Within DFT (LDA), the RP-type layered perovskite Sr₃Hf₂O₇ ((001)-oriented single-domain C2/c film, misfit strain u_m = -2%, parent RP axes ordered a ≤ b, 0 K, fixed-strain boundary conditions) (remark: not checked against measurements) is found to have a permittivity between fields of ±1 MV/cm (normal to the film) of 16.7, a polarization induced by 1 MV/cm (normal to the film) of 1.39 μC/cm² and an energy density stored at 1 MV/cm (normal to the film) of 0.69 J/cm³.

Within dielectric-dependent range-separated hybrid r²SCAN, Bi adatom on freestanding monolayer 1T-SnS₂ (remark: depends on the cell's size; such values missed their lab check) is found to have a transition level above valence band (0/-1) of 3.09 eV, a transition level below conduction band (0/-1) of 0.49 eV and a transition level relative to the vacuum level (0/-1) of -4.93 eV.

Within HSE06-D3//r²SCAN+rVV10, AlMe3 adsorbed on β-Si3N4(0001) with 6.0 Si-H and 6.0 NH per nm² (coverage 0.67 per nm², intact) (remark: not checked against measurements) is found to have an adsorption energy (against half a free Al2Me6 molecule) of -0.58 eV.

Within PBEsol on r²SCAN geometries, Ru migration by the interstitial mechanism in NbN [P-6m2] (remark: not checked against measurements) is found to have a migration barrier (within the (001) plane) of 1.69 eV, a migration barrier (in all three dimensions) of 2.38 eV and a solution energy at the highest saddle (against bulk Ru) of 12.18 eV.